First-principles data

| compound | symmetry | system | functional | remark | result |
|---|---|---|---|---|---|
| GaTa | Cmmm, orthorhombic | - | PBE | - | lowest optical phonon at the zone centre (negative if imaginary) 39.44 cm⁻¹ |
| TaSbS8 | P422, tetragonal | - | PET-OMat-S (machine-learned potential) | - | bulk modulus 46 GPa |
| CuMnO2 | P-1, triclinic | +2.4% equibiaxial strain in (100), other strain components zero | vdW-DF-cx | - | electron effective mass 0.92 electron masses |
| Ta6AlSi | Pm-3 | - | r2SCAN | doubtful: it includes the strain energy of another functional's geometry | formation energy -0.2 eV per atom |
| Sr3Hg3As2P | P-6, hexagonal | - | PBEsol+D3(BJ) | doubtful: it includes the strain energy of another functional's geometry | formation energy -0.7 eV per atom |
| TiPtSi | F222, orthorhombic | - | PBEsol | doubtful: it includes the strain energy of another functional's geometry | formation energy -0.6 eV per atom |
| SrCaTi2O6 | I-42m, tetragonal | -1% axial strain in the [110] direction | PBE | - | calculated smallest direct gap 2.201 eV |
| Zr2Ge2SeS | P4mm, tetragonal | - | PET-OMAD-S (machine-learned potential) | - | lowest optical phonon at the zone centre (negative if imaginary) 108.1 cm⁻¹ |
| MoNb2CN2 | P-6m2, hexagonal | - | PBEsol | - | formation energy -0.8 eV per atom |
| GeI2 | - | freestanding sheet | MS2 | - | ionization energy 6.0 eV |
| CaPbCrNbO6 | F-43m, cubic | - | PET-OMat-S (machine-learned potential) | without LO-TO splitting | highest zone-center phonon 827 cm⁻¹ |
| rock-salt SnP | - | - | PET-OMAD-S (machine-learned potential) | - | formation energy -0.1 eV per atom |